Computed values

At the HSEsol level, MgTiCuIn in #99 shows a density of states within about 0.2 eV of the Fermi energy of 0.508 states/eV per atom and a mean Fermi speed of 4.013 10⁵ m/s.
According to PBEsol, LaYPd2 in #123 (at the lattice parameters of LaYAg2) has a density of states within about 0.2 eV of the Fermi energy of 0.868 states/eV per atom, a mean Fermi speed of 4.370 10⁵ m/s, an intraband plasma frequency ωp (isotropic average) of 5.066 eV, an unscreened plasma energy in the basal plane of 5.155 eV, an unscreened plasma frequency along c of 4.884 eV and a bulk resistivity × MFP, directional mean of 10.34 10⁻¹⁶ Ω m².
According to HSE06, LaAuAs in #194 has a density of states within about 0.2 eV of the Fermi energy of 0.606 states/eV per atom, a GH of 46.95 GPa, a Young's modulus (Voigt–Reuss–Hill average) of 120.1 GPa, a C11 of 177.7 GPa, a C12 of 81.37 GPa and a C13 of 53.65 GPa.
At the r2SCAN level, K2HfTaO6 in Fm-3m shows a density of states within about 0.2 eV of the Fermi energy of 0.523 states/eV per atom.
According to PBEsol, Sn2Ge5Pb in R3m has a density of states within about 0.2 eV of the Fermi energy of 0.146 states/eV per atom, a GH of 25.96 GPa, a Young's modulus (Voigt–Reuss–Hill average) of 66.39 GPa, a C11 of 85.81 GPa, a C12 of 33.06 GPa and a C13 of 28.15 GPa.
At the LDA level, Ni2Cu2Al in #139 (+1% biaxial strain parallel to (001)) shows a density of states within about 0.2 eV of the Fermi energy of 0.442 states/eV per atom.
According to r2SCAN, HfLi3CuZn in #160 has a density of states within about 0.2 eV of the Fermi energy of 0.207 states/eV per atom.
According to r2SCAN, Pt3Si2 in #164 has a density of states within about 0.2 eV of the Fermi energy of 0.348 states/eV per atom, an intraband plasma frequency ωp (isotropic average) of 7.343 eV, an unscreened plasma energy in the basal plane of 7.810 eV, an unscreened plasma frequency along c of 6.305 eV, a bulk resistivity × MFP, directional mean of 9.032 10⁻¹⁶ Ω m² and a resistivity–mean free path product in the basal plane of 8.046 10⁻¹⁶ Ω m².
At the r2SCAN level, ScAgZnSn in #47 shows a density of states within about 0.2 eV of the Fermi energy of 0.460 states/eV per atom, a mean Fermi speed of 6.510 10⁵ m/s, an intraband plasma frequency ωp (isotropic average) of 5.660 eV and a bulk resistivity × MFP, directional mean of 11.59 10⁻¹⁶ Ω m².
At the PBEsol level, L12 NbRu3 in #221 (-2.4% biaxial strain parallel to (111)) shows a density of states within about 0.2 eV of the Fermi energy of 1.025 states/eV per atom, a mean Fermi speed of 5.138 10⁵ m/s, a strain-induced change in total energy of 34.16 meV/atom and a mean in-plane stress σ∥ (positive = tensile) of -16.76 GPa.
According to TPSS, TaV5 in #65 (at the lattice parameters of TaW5) has a density of states within about 0.2 eV of the Fermi energy of 1.983 states/eV per atom.
According to PBEsol+U, ZnIn2O2Se2 in C2 has a density of states within about 0.2 eV of the Fermi energy of 0.077 states/eV per atom.
At the OFR2 level, TiTaMnNi in F-43m (+1% biaxial strain in the (001) plane) shows a density of states within about 0.2 eV of the Fermi energy of 1.115 states/eV per atom, a mean Fermi speed of 2.779 10⁵ m/s, a strain-induced change in total energy of 1.999 meV/atom and a mean in-plane stress σ∥ (positive = tensile) of 2.545 GPa.
At the r2SCAN level, VTiCN in #160 shows a density of states within about 0.2 eV of the Fermi energy of 0.413 states/eV per atom, a mean Fermi speed of 4.340 10⁵ m/s, an intraband plasma frequency ωp (isotropic average) of 5.054 eV, an unscreened plasma energy in the basal plane of 5.492 eV, an unscreened plasma frequency along c of 4.036 eV and a bulk resistivity × MFP, directional mean of 9.501 10⁻¹⁶ Ω m².
At the PBEsol level, LiMgPtSn in #216 shows a density of states within about 0.2 eV of the Fermi energy of 0.270 states/eV per atom, a mean Fermi speed of 9.738 10⁵ m/s, a GH of 45.67 GPa, a Young's modulus (Voigt–Reuss–Hill average) of 118.5 GPa, a C11 of 125.7 GPa and a C12 of 83.79 GPa.
According to PBEsol, MnRh2Al3 in #123 (+3% biaxial strain parallel to (110)) has a density of states within about 0.2 eV of the Fermi energy of 0.436 states/eV per atom, a spin polarization near the Fermi level of -19.34 %, a largest atomic spin magnetic moment of 2.027 Bohr magnetons, a strain-induced change in total energy of 21.35 meV/atom and a mean in-plane stress σ∥ (positive = tensile) of 8.110 GPa.